In the lab, VC (Fm-3m) shows a mean surface energy of 1.35 J/m².
Task: estimate the DFT (r2SCAN) result for rock-salt VC (100).
Answer: surface energy 1.34 J/m2

Task: estimate the DFT (r2SCAN) result for Cu1 Se1 (001) (space group P4/nmm, No. 129).
Answer: surface energy 0.13 J/m2

Q: What does DFT (r2SCAN) give for Ca2 Ge4 Mg4 Nd1 (001) (space group C2/m, No. 12)?
A: The surface energy is 0.68 J/m2.

Task: estimate the DFT (r2SCAN) result for the (0001) surface of Mg3Ga2AlB6 (space group P3m1).
Answer: surface energy 0.82 J/m2

Task: estimate the DFT (PBE) result for Cs1 Fe2 P2 (001) (space group I4/mmm, No. 139) (alternative termination).
Answer: surface energy 0.58 J/m2

Q: What does DFT (r2SCAN) give for the (01-12) surface of LiMgF3 (space group R3c)?
A: The surface energy is 0.89 J/m2.

Q: What does DFT (r2SCAN) give for B1 C1 La1 Ni1 (111) (space group P4/nmm, No. 129) (spin-paired calculation)?
A: The surface energy is 1.08 J/m2.

Q: What does DFT (PBE) give for the (211) surface of TiTc (space group Pm-3m)?
A: The surface energy is 2.64 J/m2.

Task: estimate the DFT (r2SCAN) result for Ge2 Ni2 Y1 (112) (space group I4/mmm, No. 139) (spin-paired calculation).
Answer: surface energy 1.54 J/m2

Task: estimate the DFT (PBE) result for orthorhombic WP<sub>2</sub> (010).
Answer: surface energy 1.41 J/m2

Task: estimate the DFT (PBE) result for the (101) surface of PtCu (space group P4/mmm).
Answer: surface energy 1.42 J/m2

Q: What does r2SCAN+rVV10 give for Heusler Au<sub>2</sub>ZrIn (111) (space group Fm-3m, No. 225)?
A: The surface energy is 1.29 J/m2.

Q: What does r2SCAN+rVV10 give for the (011) surface of SnSiS3 (space group Pnma)?
A: The surface energy is 0.20 J/m2.

Q: What does r2SCAN+rVV10 give for the (01-12) surface of Y2Rh3Ge (space group R-3m) (another cut)?
A: The surface energy is 1.82 J/m2.

Task: estimate the DFT (r2SCAN) result for the (100) surface of DyIrSi3 (space group I4mm).
Answer: surface energy 1.33 J/m2

Task: estimate the DFT (PBE) result for In1 La3 (331) (space group Fm-3m, No. 225) (remark: perhaps lowered by a distortion).
Answer: surface energy 0.65 J/m2

Task: estimate the DFT (PBE) result for the (0001) surface of CsLi4Pt8 (space group P-6m2) (another cut).
Answer: surface energy 0.38 J/m2

Q: What does DFT (r2SCAN) give for Ac1 Ag2 Ba1 (101) (space group P2<sub>1</sub>/m, No. 11)?
A: The surface energy is 0.57 J/m2.

Task: estimate the r2SCAN+rVV10 result for Au1 Sn1 Y1 (10-13) (space group P6<sub>3</sub>mc, No. 186).
Answer: surface energy 1.38 J/m2

Task: estimate the DFT (r2SCAN) result for the (100) surface of Ba3WO6 (space group Fm-3m) (remark: perhaps lowered by a distortion).
Answer: surface energy 0.48 J/m2

Task: estimate the DFT (PBE) result for Ba1 In3 La2 (001) (space group P4/mmm, No. 123).
Answer: surface energy 0.60 J/m2

Task: estimate the DFT (r2SCAN) result for Mo6 S8 Sb1 (11-20) (space group R-3, No. 148).
Answer: surface energy 0.52 J/m2

Task: estimate the DFT (r2SCAN) result for ordered K<sub>0.875</sub>Li<sub>0.125</sub>ScCl<sub>2</sub>F<sub>2</sub> (10-1) (space group C2, No. 5) (remark: perhaps lowered by a distortion).
Answer: surface energy 0.50 J/m2

Q: What does DFT (r2SCAN) give for Ir1 Os1 Sc2 (111) (space group Fm-3m, No. 225)?
A: The surface energy is 2.46 J/m2.